Calculations on one adsorbed H atom on an Cu(110) substrate with transition-state theory on r2SCAN+rVV10 (remark: this method missed its lab check on barriers; only a scale, as the barrier is under 3 kT) yield a rate per path of hopping in the easiest direction (400 °C) of 1.7e+12 s⁻¹.

Calculations on a Ta<sub>i</sub> center in c-Si (charge +1, spin 1, about C3v symmetry, nucleus: Si with 4 Si at 2.33 to 2.36 Å, 4.82 Å from the atom with the most spin, mean of 3 alike) with DD-PBE0 on HSE06 geometries (remark: the ground state is unsure; sensitive to the k-mesh; the isotropic part lacks core polarization) yield an isotropic ²⁹Si hyperfine coupling a of -13.8 MHz and an axial ²⁹Si hyperfine coupling b (A∥ = a + 2b) of -1.66 MHz.